Computed values

- aqueous [MoOF2(OH)2]⁻, distorted trigonal bipyramidal, doublet: B3LYP-D4/C-PCM with no outer waters bond length from Mo to F 1.962 Å, bond length from Mo to oxo 1.692 Å, bond length from Mo to hydroxide 1.951 Å
- bare W(110), reaction C4H10N* → C4H8 + NH2* at a full inhibitor layer of butylamine (bound by BuNH2 → C4H10N* + ½ H2; 6.1 per nm²), 1.48 nm² cell: transition-state theory on optB88-vdW//r2SCAN+rVV10 (remark: r2SCAN+rVV10 missed its lab check on layers' densities and losses; with estimated vibrations) log10 of the rate constant of the forward reaction in s⁻¹ (250 °C) -5.2
- reaction WOCl4(g) + 2 SiCl4(g) + 7 H2(g) → WSi2(s) + 12 HCl(g) + H2O(g): r2SCAN+rVV10//rev-vdW-DF2 (remark: this method missed its lab check, putting depositions too far uphill) electronic reaction energy 6.50 eV, reaction free energy with each gas at 1 bar (200 °C) 4.31 eV, reaction free energy with each gas at 1 bar (300 °C) 3.82 eV, reaction free energy with each gas at 1 bar (400 °C) 3.33 eV
- bare Ru(0001), reaction HfCp(NMe2)3 → C11H22HfN3* + H* (by C-H scission; HfCp(NMe2)3 = (cyclopentadienyl)tris(dimethylamido)hafnium) at a full inhibitor layer of pyridine (bound by pyridine → pyridine*; 2.5 per nm²), 1.57 nm² cell: r2SCAN+rVV10 (remark: an unconfirmed saddle) reacting C-H distance at the transition state 2.09 Å, reacting H-Ru distance at the transition state 1.71 Å, reacting C-Ru distance at the transition state 3.79 Å
- H$_{2}$SO$_{4}$-mediated Si–O bond scission in the SiO$_{2}$ model cluster Si(OSiH$_{3}$)$_{3}$-OH in water, microsolvated by 3 additional H2O, c(preassociated etchant) = 1 mol/L, associative path: LC-ωPBE-D3(BJ)/SMD//B3LYP-D4 (remark: this method missed its lab check) Gibbs energy of the reactant complex relative to the separated reactants (25 °C) 22.9 kJ/mol, Gibbs energy of the first transition state relative to the separated reactants (Si-O forms and H transfer, 25 °C) 74.4 kJ/mol, Gibbs energy of the intermediate relative to the separated reactants (adduct, 25 °C) 64.2 kJ/mol, Gibbs energy of the second transition state relative to the separated reactants (Si-O breaks and H transfer, 25 °C) 67.0 kJ/mol, Gibbs energy of the product complex relative to the separated reactants (25 °C) 17.4 kJ/mol
- gas-phase dissociation RhCp(CO)(NCMe)⁻ (rearranged) → Rh(CO)(NCMe) + Cp⁻, NCMe: acetonitrile: ωB97M-V//ωB97X-D3(BJ) (remark: not checked against measurements) dissociation energy at 0 K 1.64 eV
- CuNbTe2 in P21/m, r2SCAN structure, axes b < a < c: hybrid DFT (HSE06) product ρλ of resistivity and mean free path (constant mean free path, from the conductivity's mean over directions) 43.7 ×10⁻¹⁶ Ω m²
- Si(111), with one H on each top Si atom, after adsorbing 1.7 H per nm², 1.15 nm² cell: RPBE//r2SCAN+rVV10 (remark: a rebuilt layer, which a real surface needn't reach; r2SCAN+rVV10 missed its lab check on level shifts) shift of the vacuum level from the unmodified surface (against the potential deep in the slab) 0.13 eV
- PtPb in P63/mmc, r2SCAN structure: LAK + Boltzmann transport with a constant mean free path (remark: not checked against measurements) transverse orbital magnetoresistance Δρ/ρ (averaged over three axes, with field times mean free path at 100 T nm) 0.82 %, transverse orbital magnetoresistance Δρ/ρ (averaged over three axes, with field times mean free path at 1000 T nm) 27 %, longitudinal orbital magnetoresistance Δρ/ρ (averaged over three axes, with field times mean free path at 100 T nm) 0.45 %, longitudinal orbital magnetoresistance Δρ/ρ (averaged over three axes, with field times mean free path at 1000 T nm) 14 %
- C_B next to an adsorbed H atom in freestanding single-layer h-BN: rev-vdW-DF2 (remark: not checked against measurements) binding energy (positive if they attract) (between neutral defects) 3.59 eV
- amorphous indium zinc oxide with an atomic In:Zn ratio of 1:3, O atom (bonded to 2 In and 2 Zn; 3.50 Å from the defect) at interstitial H (charge -1; as a hydroxyl; nearest metals Zn at 2.2 Å, Zn at 2.3 Å, In at 2.5 Å, In at 2.6 Å and In at 2.6 Å): LAK on r2SCAN geometries (remark: such values missed their lab check; a learned potential made the glass; it may ionize in a larger cell; metals trap two of the electrons, and in HSE06 such forms are almost never as stable as charge +1; includes a lasting rearrangement of the glass) quadrupole coupling C_Q of ¹⁷O -1.96 MHz
- electron-impact dissociative attachment of MoCl$_{2}$I gas forming MoClI and Cl⁻: B2GP-PLYP-D3(BJ)//ωB97X-D3(BJ) (remark: not checked against measurements) thermochemical threshold energy at 0 K 0.47 eV
- bare TiN(100), reaction W(CO)6 → W(CO)5* + CO* at a full inhibitor layer of butanethiol (bound by BuSH → C4H9S* + ½ H2; 5.6 per nm²), less one molecule per cell,, 1.78 nm² cell: r2SCAN+rVV10 (remark: not checked against measurements; other bonds change too; the reference layer relaxed to a lower form) reaction energy (from the separated reactants to the adsorbed products) 0.98 eV
- triply charged cation [In(NH$_{2}$OH)$_{2}$(H$_{2}$O)$_{4}$]³⁺ in water, octahedral, singlet, ligand bound by 2 O on N, protonated at amine N ×2; ligand, in any protonation state: hydroxylamine: B3LYP-D4/C-PCM with 12 explicit outer waters mean bond length from In to the ligand's O on N 2.173 Å, mean bond length from In to water 2.215 Å, number of hydrogen bonds donated to the outer waters 11, number of hydrogen bonds accepted from the outer waters 2
- gas-phase Cl-loss channel [ScCl$_{3}$(AsH$_{3}$)]⁺ → [ScCl$_{2}$(AsH$_{3}$)]⁺ + Cl: ωB97M-V//ωB97X-D3(BJ) (remark: not checked against measurements) dissociation energy at 0 K 1.66 eV
- InGaZnO$_{4}$ quenched into the amorphous state at 270 K ps⁻¹, In atom (bonded to 6 O at 2.06 to 2.38 Å), quenched structure 1, no defects: DFT (r2SCAN) (remark: such values missed their lab check, which had only other elements; a learned potential made the glass) quadrupole coupling C_Q of ¹¹⁵In -190 MHz, field-gradient asymmetry η 0.65
- calcium nickel silicide (CaNi$_{2}$Si$_{2}$) in I4/mmm, No. 139, r2SCAN lattice parameters and atomic positions: PBEsol + Boltzmann transport with a constant relaxation time (remark: the same calculation in r2SCAN missed its lab check on Hall coefficients for a constant mean free path) ordinary weak-field Hall coefficient at 295 K (negative if electron-like) (field along a) 1.04 ×10⁻¹⁰ m³/C, ordinary weak-field Hall coefficient at 295 K (negative if electron-like) (field along c) 0.484 ×10⁻¹⁰ m³/C, ordinary weak-field Hall coefficient at 295 K (negative if electron-like) (averaged over directions) 0.852 ×10⁻¹⁰ m³/C
- wurtzite Al0.67Sc0.33N with Zn on 2.08% of the cation sites and O on 2.08% of the anion sites, stress-free, one quasi-random Al31Sc16ZnN47O cell: DFT (PBEsol) longitudinal sound speed along c at open circuit 8.33 km/s
- Al(CH$_{3}$)$_{2}$Cl(ads) on Al$_{3}$Sc(111) with Al/Sc termination: detailed balance with unit sticking on rev-vdW-DF2 (remark: this method missed its lab check on binding energies; some starts fell apart, so it may be short-lived) log10 of the desorption rate constant in s⁻¹ (200 °C) 2.8, log10 of the desorption rate constant in s⁻¹ (300 °C) 5.3, log10 of the desorption rate constant in s⁻¹ (400 °C) 7.0
- (112) surface of tetragonal (P42/nmc) ZrO2, indexed on the primitive cell, bare, lowest termination found: r2SCAN+rVV10 (remark: not checked against measurements) surface energy 1.91 J/m²
- tetragonal (P42/nmc) phase of HfO$_{2}$ doped with Mg on 3.12% of cation sites, with 1.56% of the O sites vacant for charge compensation, in-plane lattice fixed to the polar phase's (111) plane at -1% biaxial strain, most stable orientation of this phase, one Hf$_{31}$MgO$_{63}$ special quasirandom structure: DFT (PBEsol) (remark: not checked against measurements; the tetragonal cell is distorted, and is tetragonal only on average) shortest edge of the pseudocubic cell 5.069 Å, middle edge of the pseudocubic cell 5.069 Å, longest edge of the pseudocubic cell 5.123 Å
- gallium phosphide (GaP), native P interstitial (P$_\text{i}$), charge 0, spin 1/2, about Cs symmetry, nucleus: P with 4 Ga at 2.36 to 2.39 Å, 3.12 Å from the atom with the most spin, mean of 2 alike: DD-PBE0 on HSE06 geometries net spin on the atom (in its Voronoi cell) 0.024 electrons
- substitutional Cu on Al sites at the NiAl(110)/O-terminated α-quartz SiO$_{2}$(0001) coincidence interface, area per solute 1.74 nm², supercell with 15:8 surface cells, rotation angle 30°, in-plane strains in SiO$_{2}$ of 2.9% and 0.8%: RPBE (remark: the same calculation in r2SCAN missed its lab check; an idealized interface, with no sites tried inside the SiO2; the partner has distorted; the conductor would break within itself first; the fracture surfaces are metastable; the bare oxygen-rich face may have a lower form) Rice-Wang change in the work of separation per solute atom (negative if embrittling) (solute on the NiAl fracture surface) -0.79 eV
- gas-phase protolysis Pt(MeCp)(CH3)3 + HI → Pt(CH3)3I + MeCpH, MeCpH: 1-methylcyclopentadiene: transition-state theory with Eckart tunneling on r2SCAN-D4//ωB97X-D3(BJ) (remark: the same calculation in ωB97M-V missed its lab check on rates) log10 of the rate constant in cm³ molecule⁻¹ s⁻¹ (100 °C, high-pressure limit) -19.0, log10 of the rate constant in cm³ molecule⁻¹ s⁻¹ (200 °C, high-pressure limit) -18.0, log10 of the rate constant in cm³ molecule⁻¹ s⁻¹ (300 °C, high-pressure limit) -17.2, log10 of the rate constant in cm³ molecule⁻¹ s⁻¹ (400 °C, high-pressure limit) -16.7
- monoclinic Ga$_{2}$O$_{3}$, Bi dopant on a Ga site (Bi$_\text{Ga}$), most stable geometry for each charge state: DFT (r2SCAN) (remark: not checked against measurements) transition level above valence band (+1/0) 1.30 eV, pressure coefficient of the transition level's height above the valence band (+1/0) 21 meV/GPa, pressure coefficient of the transition level's depth below the conduction band (+1/0) 24 meV/GPa
- β-Si$_{3}$N$_{4}$, O–O defect pair (O$_\text{N}$–O$_\text{i}$), charge 0, Cs symmetry, atom: the defect's O with the longer distance to its nearest Si, with 2 Si as neighbours: DFT (r2SCAN) bond angle Si-O-Si 130 degrees
- gaseous NbCl5(OH2), name: aquapentachloroniobium: binary-encounter-Bethe (BEB) theory on Hartree-Fock orbitals with an ωB97M-V threshold (remark: not checked against measurements; Hartree-Fock's electronic state may differ from DFT's) total electron-impact ionization cross section at 12 eV 0.155 Å², total electron-impact ionization cross section at 15 eV 1.93 Å², total electron-impact ionization cross section at 20 eV 6.93 Å², total electron-impact ionization cross section at 30 eV 13.7 Å², total electron-impact ionization cross section at 50 eV 19.4 Å², total electron-impact ionization cross section at 70 eV 20.6 Å²
- scandium-doped Hf$_{0.5}$Zr$_{0.5}$O$_{2}$, monoclinic P21/c polymorph, 6.25% cation-site substitution, 1.56% of O sites vacant as compensation, in-plane lattice fixed to the polar phase's (001) plane at +2% biaxial strain, most stable orientation of this phase, one Hf$_{15}$Zr$_{15}$Sc$_{2}$O$_{63}$ special quasirandom structure: r2SCAN+rVV10 (remark: not checked against measurements) shortest edge of the pseudocubic cell 5.135 Å, middle edge of the pseudocubic cell 5.141 Å, longest edge of the pseudocubic cell 5.346 Å
- cyclo-CCHCHCHCH adsorbed on the Co/Si-terminated CoSi$_{2}$(110) surface: rev-vdW-DF2 shortest bond from adsorbate C to surface Si 1.91 Å, shortest bond from adsorbate C to surface Co 2.05 Å, longest C-C bond length within the adsorbate 1.51 Å, longest C-H bond length within the adsorbate 1.10 Å
- B1-phase AlN with B occupying 8.33% of cation sites, zero external stress, random alloy modelled by one Al$_{44}$B$_{4}$N$_{48}$ SQS: HSE06 on r2SCAN+rVV10 geometries (remark: the same calculation in r2SCAN+rVV10 missed its lab check) energy relative to the wurtzite phase 372.6 meV per formula unit
- Mo(NH$_{3}$)I_ads → MoI_ads + NH$_{3}$_ads on Mo$_{2}$N(001) (β phase, Mo/N surface termination): rev-vdW-DF2 (remark: this method missed its lab check) activation barrier from the adsorbed reactant 0.76 eV
- amorphous Al$_{2}$O$_{3}$ on an amorphous SiO$_{2}$ substrate, O vacancy (charge +2; 4.4 Å into the amorphous Al2O3 from the interface; nearest its centre are O at 1.6 Å, Al at 1.8 Å and Al at 1.9 Å) in a stack: PBEsol on HSE06 geometries (remark: atoms' shifts narrowly missed their lab check; one small model of the interface; includes a wider rearrangement of the stack) initial-state O 1s binding-energy shift caused by the defect (one atom 1.6 Å from the defect's centre) 2.37 eV, initial-state Al 2p binding-energy shift caused by the defect (one atom 1.8 Å from the defect's centre) 1.41 eV, initial-state Al 2p binding-energy shift caused by the defect (one atom 1.9 Å from the defect's centre) 1.40 eV, initial-state O 1s binding-energy shift caused by the defect (one atom 2.1 Å from the defect's centre) 1.41 eV, initial-state Al 2p binding-energy shift caused by the defect (one atom 2.4 Å from the defect's centre) 2.17 eV, initial-state O 1s binding-energy shift caused by the defect (one atom 2.5 Å from the defect's centre) 1.43 eV